At the r²SCAN+rVV10 level, orthorhombic magnesium tetraboride (Pnma) (remark: with a line 82% as strong at 1133 cm⁻¹) shows a wavenumber of the most intense Raman band in the 700–1400 cm⁻¹ region of 959 cm⁻¹.